Computed values

We ran DFT (r2SCAN) on intermetallic GdCu4Ga (space group Cmmm, orthorhombic) and found that its V/N is 15.2 Å³/atom.
We ran r2SCAN+rVV10 on ordered Hg0.5Zn0.5S (space group R3m, rhombohedral) and found that its mass per unit volume is 6.15 g/cm^3, its energy relative to the most stable decomposition products is 57 meV per atom and its cohesive energy per atom is 2.70 eV/atom.
We ran DFT (r2SCAN) on Hg2ZnTe3 (space group Cc) and found that its r2SCAN phonon thermal conductivity in the a direction at 300 K from Boltzmann transport theory is 0.79 W m-1 K-1, its b-axis lattice thermal conductivity at 300 K from the Boltzmann transport equation with r2SCAN is 0.61 W m-1 K-1, its κL along c at 300 K (r2SCAN-BTE) is 0.77 W m-1 K-1, its cutoff MFP giving half of the total lattice thermal conductivity at 300 K by the BTE with the r2SCAN meta-GGA is 68.4 nm, its mean κ_lat at 300 K with no phonon–isotope scattering (r2SCAN phonon BTE) is 0.73 W m-1 K-1 and its Γ_4ph/Γ_total of heat-carrying phonons at 300 K (r2SCAN, BTE) is 31.8 %.
We ran r2SCAN+DMFT at 600 K with a fixed double counting on Fe3Co (space group P4/mmm) and found that its T_vis of a 10 nm metal film from DMFT is 18 %, its Eg from paramagnetic DMFT optics is 0.0 eV, its ratio of DMFT to DFT optical spectral weight up to 0.5 eV is 61 %, its DMFT absorption coefficient at 5000 nm is 38.9 per μm, its DMFT reflectance at 5000 nm is 88 % and its DMFT solar absorptance of a flat surface is 28.2 %.
We ran r2SCAN+rVV10 on CrZrTe4 (space group P2/m) and found that its V/N is 28.6 Å³/atom.
We ran DFT (r2SCAN) on WMgSrBaO6(100) surface (space group F-43m, cubic) and found that its surface energy σ is 1.26 J/m².
When strontium yttrium oxide (SrY2O4) (space group Pnma, orthorhombic) is calculated with DFT (r2SCAN), the maximum directional lattice thermal conductivity at 300 K from the Boltzmann transport equation with r2SCAN is 7.17 W m-1 K-1.
We ran DFT (r2SCAN) on lead zirconium titanium oxide (Pb5Zr2Ti3O15) (space group Pmm2, orthorhombic) and found that its high-frequency dielectric constant ε∞ (r2SCAN) is 5.79.
When Ca4FeAl5Si6O26H2 (space group Pm, monoclinic) is calculated with HSE06, on the structure from r2SCAN+U, the ε_inf is 2.94.
We ran DFT (r2SCAN) on Ho3P2S (space group Immm, orthorhombic) (remark: 4f moments left out) and found that its total magnetic moment per atom is 0.00 μB per atom.
When calcium indium arsenide (Ca5In2As6) (space group Pbam, orthorhombic) is calculated with r2SCAN+rVV10, the maximum directional lattice thermal conductivity at 300 K from the Boltzmann transport equation with r2SCAN is 3.11 W m-1 K-1.
We ran r2SCAN+U on WCuO3F2 (space group P21/m, monoclinic) and found that its r2SCAN+U BTE phonon MFP at 50% thermal conductivity accumulation at 300 K is 6.6 nm and its four-phonon contribution to the total scattering rate of heat-carrying phonons at 300 K (BTE, r2SCAN+U) is 17.3 %.
When the (011) surface of W2Mo3Si3 (space group Ibam) is calculated with DFT (r2SCAN), the surface energy σ is 2.40 J/m².
When CuIn3Sb2Te2 (space group P-4m2) is calculated with HSE06+D3, the theoretical bandgap energy is 0.72 eV.
Experiment gives In2O3 (C-M2O3 type, Ia-3) a formation enthalpy of -926 kJ/mol (298 K). We ran r2SCAN+rVV10 on indium oxide (In2O3) (space group Pnma, orthorhombic) and found that its formation energy is -1.71 eV/atom.
When yttrium telluride (Y2Te5) (space group Cmcm, orthorhombic) is calculated with r2SCAN+D4, the mass per unit volume is 6.52 g/cm^3, the energy relative to the most stable decomposition products is 17 meV per atom and the Fermi-level density of states is 0.16 per eV per atom.